DFT results

With r2SCAN, we obtain for tetragonal Ca<sub>2</sub>Cu<sub>3</sub>AgP<sub>4</sub> (P-4m2, No. 115) a mean Bader charge on calcium atoms of 1.45 e, a mean Bader charge on copper atoms of 0.14 e, a mean Bader charge on silver atoms of -0.02 e and a mean Bader charge on phosphorus atoms of -0.83 e.

With r²SCAN+rVV10, we obtain for C44H28 (P-1) a mean Bader charge on carbon atoms of -0.03 e and a mean Bader charge on hydrogen atoms of 0.05 e.